First-principles data

Formula  Space group  System  Functional  Remark  Result
Fe3In  P6_3/mmc  neutral In vacancy, supercell of 24 atoms  MS1  -  electronic DOS in a window of about ±0.4 eV centered on the Fermi energy 0.642 states/eV per atom; spin polarization around the Fermi energy -35.23 %; net μ_spin per cell 45.93 μ_B; maximum local spin moment 2.639 μ_B
MnPt5  C2/m  -  PBEsol+SOC  not the ground state  magnetic moment per atom 0.70 μ_B/atom